Computed values

crystal, case, functional, lowest Wiberg bond order from Ni to the ligand's phenolic O, highest Wiberg bond order from Ni to the ligand's phenolic O, Ni–OH Wiberg bond index, smallest WBI between Ni and a coordinated water molecule, largest Ni–water Wiberg bond order
aqueous-phase [Ni(C6H4O2)(OH)(H2O)3]−, "octahedral, triplet, ligand bound by 2 phenolic O; ligand, in any protonation state: catecholate", ωB97M-V/SMD//B3LYP-D4 with no outer waters, 0.22, 0.23, 0.22, 0.10, 0.14